Calculated properties

formula  case  method  remark  ΔE<sub>a</sub>,app (covered − clean), with gas-phase reference states [eV]
reaction Ru(dmbd)(CO)3* → Ru(CH3C(CH2)C(CH2)CH2)(CO)3* + H* on Al-terminated RuAl(100) precovered with 1.2 dmbd per nm²  1.61 nm² cell, dmbd: 2,3-dimethylbutadiene  optB88-vdW//rev-vdW-DF2  the same calculation in rev-vdW-DF2 missed its lab check on clean surfaces' barriers; the barrier may be far too high, as the path may not begin at the reactant's lowest pose; it binds differently on the clean surface  0.61
the reaction SiH4* + Cl* → SiH3* + HCl* on Si-terminated tetragonal MoSi2(112) precovered with 8.1 Cl per nm²  1.24 nm² cell  optB88-vdW//rev-vdW-DF2  the same calculation in rev-vdW-DF2 missed its lab check on clean surfaces' barriers; the layer has a lower arrangement that the search missed; the barrier may be too high, as the path starts above the reactants' lowest state; the surface itself rearranges; the layer rearranges into a higher form than its reference, and a lower one may exist; may include a further rebuilding of the surface  1.82
surface Al(CH<sub>3</sub>)<sub>2</sub>Cl splitting into Al(CH<sub>3</sub>)Cl and CH<sub>3</sub>, all adsorbed, on Al/Rh-terminated RhAl(110) precovered with 11.9 F per nm²  surface cell area 1.01 nm²  rev-vdW-DF2  this method missed its lab check on clean surfaces' barriers; the layer has a lower arrangement that the search missed; the saddle has no imaginary mode on a rigid slab; the surface itself rearranges; the layer rearranges into a higher form than its reference, and a lower one may exist; may include a further rebuilding of the surface; it binds differently on the clean surface  -0.05
the reaction Ir(cod)(Cp)* → Ir(cyclo[CCHCHCHCH])(cod)* + H* on Ir(111) precovered with 7.4 O per nm²  1.61 nm² cell, cod: 1,5-cyclooctadiene  RPBE//rev-vdW-DF2  the barrier may be too high, as the path starts above the reactants' lowest state  0.88
reaction MoCp(CO)2(NO)* → MoCp(CO)2* + NO* on Mo(110) precovered with 9.1 CO per nm²  surface cell area 1.75 nm²  optB88-vdW//rev-vdW-DF2  the same calculation in rev-vdW-DF2 missed its lab check on clean surfaces' barriers; the barrier may be too high, as the path starts above the reactants' lowest state; the saddle has no imaginary mode on a rigid slab; a lower path, on which other bonds change too, may exist  2.30
elementary step SiH<sub>3</sub>Cl* → SiH<sub>3</sub>* + Cl* on the Si termination of CoSi<sub>2</sub>(111) at 5.4 nm⁻² Co precoverage  surface cell area 1.12 nm²  RPBE//rev-vdW-DF2  the barrier may be too low, as DFT didn't follow the whole path; it binds differently on the clean surface  -2.03
O loss from adsorbed HCHO to give CH<sub>2</sub>* and O* on Rh(111) after preadsorption of 1.9 C5H5 per nm²  surface cell area 1.57 nm²  r²SCAN+rVV10//rev-vdW-DF2  the same calculation in rev-vdW-DF2 missed its lab check on clean surfaces' barriers; the slab's lower magnetic state isn't used; the clean surface's cell may differ in width  0.01
elementary step Si<sub>3</sub>H<sub>8</sub>* → SiH<sub>3</sub>SiHSiH<sub>3</sub>* + H* on the Si termination of Mo<sub>3</sub>Si(110) at 5.9 nm⁻² I precoverage  surface cell area 1.35 nm²  RPBE//rev-vdW-DF2  the layer rearranges into a higher form than its reference, and a lower one may exist; it binds differently on the clean surface  2.76
the reaction Cu(P(CH3)3)(acac)* → Cu(acac)* + P(CH3)3* on Al-terminated θ-CuAl2(001) precovered with 15.9 Al per nm²  1.83 nm² cell, acac: acetylacetonate  RPBE//rev-vdW-DF2  the clean surface was searched harder than the layer; it binds differently on the clean surface; the clean surface's value is doubtful; the top lies below the separated reactants or products  0.16
decomposition of AlI<sub>3</sub>* to AlI<sub>2</sub>* + I* over Al/Sc-terminated Al<sub>3</sub>Sc(111) in the presence of preadsorbed atomic bromine (7.7 atoms/nm²)  surface cell area 1.16 nm²  RPBE//rev-vdW-DF2  it binds differently on the clean surface  2.94
surface reaction C<sub>2</sub>H<sub>2</sub>* → CHC* + H* on nickel-terminated δ-Ni<sub>2</sub>Si(100) (axes b < a < c) precovered with 19.1 silicon atoms/nm²  surface cell area 1.05 nm²  RPBE//rev-vdW-DF2  the surface itself rearranges; only an estimate, as no saddle converged  -0.13
Ti(CH<sub>3</sub>)Cl<sub>3</sub>* → Ti(CH<sub>2</sub>)Cl<sub>3</sub>* + H* on Si-terminated C54-TiSi<sub>2</sub>(111) (8.8 preadsorbed Si/nm²)  surface cell area 1.36 nm²  optB88-vdW//rev-vdW-DF2  the same calculation in rev-vdW-DF2 missed its lab check on clean surfaces' barriers; the clean surface was searched harder than the layer; only an estimate, as no saddle converged  0.39
elementary step SiH<sub>2</sub>Cl<sub>2</sub>* → SiH<sub>2</sub>Cl* + Cl* on the Co/Si-terminated CoSi(100) surface precovered by 2.6 acac nm⁻²  1.56 nm² cell, acac: acetylacetonate  RPBE//rev-vdW-DF2  the barrier may be too low, as DFT didn't follow the whole path; it binds differently on the clean surface; the clean surface's cell may differ in width  2.03
reaction H2* → 2 H* on Al-terminated Al3Ta(110) precovered with 8.6 CH3 per nm²  surface cell area 1.4 nm²  rev-vdW-DF2  this method missed its lab check on clean surfaces' barriers; the layer has a lower arrangement that the search missed; the saddle is mainly another motion than the bond's breaking; it binds differently on the clean surface  -0.31
SiH<sub>2</sub>Cl–Cl bond-breaking step SiH<sub>2</sub>Cl<sub>2</sub>* → SiH<sub>2</sub>Cl* + Cl* on Si-terminated NbSi<sub>2</sub>(10-12) with 3.9 N(CH<sub>3</sub>)<sub>2</sub> nm⁻² preadsorbed  surface cell area 1.53 nm²  RPBE//rev-vdW-DF2  the barrier may be far too high, as the path may not begin at the reactant's lowest pose; the layer rearranges into a higher form than its reference, and a lower one may exist; getting through the layer probably has a higher barrier; the saddle is mainly another motion than the bond's breaking; it binds differently on the clean surface; further bonds break past the saddle  1.29
dissociation of adsorbed Co(CO)<sub>3</sub>(NO) into adsorbed Co(CO)<sub>3</sub> and NO on the Al/Co-terminated CoAl(110) surface bearing 4.4 CO per nm²  surface cell area 0.91 nm²  r²SCAN+rVV10//rev-vdW-DF2  the same calculation in rev-vdW-DF2 missed its lab check on clean surfaces' barriers; the saddle has no imaginary mode on a rigid slab; the slab's lower magnetic state isn't used; the clean surface's value is doubtful  0.26
chlorine transfer to the surface (SiCl<sub>4</sub>* → SiCl<sub>3</sub>* + Cl*) on tetragonal WSi<sub>2</sub>(112) with Si termination and an initial Cl adatom density of 8.0 nm⁻²  surface cell area 1.24 nm²  optB88-vdW//rev-vdW-DF2  the same calculation in rev-vdW-DF2 missed its lab check on clean surfaces' barriers; the layer has a lower arrangement that the search missed; the barrier may be too high, as the path starts above the reactants' lowest state; the surface itself rearranges; the layer rearranges into a higher form than its reference, and a lower one may exist; may include a further rebuilding of the surface; the clean surface's value is doubtful; it binds differently on the clean surface  2.63
reaction Ru(CH2CHCHCH2)(PhEt)* → Ru(CH2CHCHCH2)* + PhEt* on Ru(0001) precovered with 0.6 PhEt per nm²  1.59 nm² cell, PhEt: ethylbenzene  rev-vdW-DF2  this method missed its lab check on clean surfaces' barriers; the clean surface was searched harder than the layer; the top lies below the separated reactants or products  0.09
loss of I from SiH<sub>2</sub>I<sub>2</sub>* giving SiH<sub>2</sub>I* + I* on Si-terminated MnP-type RhSi(011), axes b < a < c, pre-dosed with 12.6 Si per nm²  surface cell area 1.58 nm²  RPBE//rev-vdW-DF2  the search may have missed a lower arrangement of the layer; it binds differently on the clean surface  -0.35
elementary step AlH(CH<sub>3</sub>)<sub>2</sub>* → Al(CH<sub>3</sub>)<sub>2</sub>* + H* on the Al termination of Al<sub>3</sub>Ti(110) at 6.4 nm⁻² I precoverage  surface cell area 1.4 nm²  RPBE//rev-vdW-DF2  the layer has a lower arrangement that the search missed; the barrier may be far too high, as the path may not begin at the reactant's lowest pose; counts from the reactant's rearranged layer; the top may be too high, as its layer is in a higher form than the reactant's; it binds differently on the clean surface  0.98
reaction Al(C2H5)3* → Al(C2H5)2* + C2H5* on Al/Ni-terminated NiAl(110) precovered with 2.4 dmap per nm²  1.64 nm² cell, dmap: 1-dimethylamino-2-propoxide  RPBE//rev-vdW-DF2  the layer has a lower arrangement that the search missed; the saddle has no imaginary mode on a rigid slab; it binds differently on the clean surface; the clean surface's cell may differ in width  1.39
reaction Si2H6* → 2 SiH3* on Ni/Si-terminated NiSi(111) precovered with 6.9 Cl per nm²  surface cell area 1.16 nm²  r²SCAN+rVV10//rev-vdW-DF2  the same calculation in rev-vdW-DF2 missed its lab check on clean surfaces' barriers; the surface itself rearranges; the layer rearranges into a higher form than its reference, and a lower one may exist; only an estimate, as no saddle converged; it binds differently on the clean surface  0.57
bond scission in SiH<sub>3</sub>CH<sub>3</sub>* giving CH<sub>3</sub>* and SiH<sub>3</sub>* on the Si-terminated (111) facet of NiSi<sub>2</sub> bearing 15.6 Si adatoms per nm²  surface cell area 1.15 nm²  optB88-vdW//rev-vdW-DF2  the same calculation in rev-vdW-DF2 missed its lab check on clean surfaces' barriers; it binds differently on the clean surface  0.17